First-principles data

[r2SCAN] InGaZnO₄ (amorphous, low density, 5.24 g/cm³), O atom (bonded to 1 Ga and 2 Zn; 3.27 Å from the defect) at interstitial H (charge +1; as a hydroxyl; nearest metals Ga at 2.4 Å, Zn at 2.7 Å, Zn at 2.9 Å, Zn at 2.9 Å and Ga at 3.1 Å) (remark: not checked against measurements; a learned potential made the glass; without the cell's charged background, about 0.2 eV higher per unit of positive charge; with the core hole its sign may differ): O 1s binding energy shift in the initial-state approximation, relative to the O mean in the pristine film = 0.05 eV, O 1s binding energy shift without final-state effects, relative to the same atom in the absence of the defect = -0.01 eV